Ag2TiF7 (space group C2/c, #15) | r²SCAN | average electron effective mass: 31.00 m_e